compound; case; method; remark; shortest bond from adsorbate O to surface Zr [Å]; shortest bond from adsorbate C to surface O [Å]; maximum change in C–O bond length upon adsorption [Å]; largest Δd(C-C) on adsorption [Å]; maximum change in O–H bond length upon adsorption [Å]
acetylacetone (enol) adsorbed on bare monoclinic ZrO2(-111); not dissociated, surface concentration 0.75E14 cm-2; r²SCAN+rVV10; at best metastable, as a reacted form is lower in r2SCAN+rVV10; 2.07; 1.41; 0.157; 0.121; -0.057